Computed values

Crystal & System & Functional & Smallest Mo–O_carboxyl WBI & Highest Mo–O(carboxyl) Wiberg bond order & Lowest Mo–oxo Wiberg bond index & Largest Wiberg index of the Mo–oxido bonds & Lowest Mo–OH2 Wiberg bond index & Maximum molybdenum–water bond order (Wiberg) \\
\hline
[MoO$_2$(C$_2$O$_4$)(H$_2$O)$_2$] (solvent: water) & distorted octahedral, singlet, ligand bound by 2 carboxyl O; ligand, in any protonation state: oxalate & ωB97M-V/SMD//B3LYP-D4 with no outer waters & 0.37 & 0.57 & 1.81 & 1.85 & 0.21 & 0.35 \\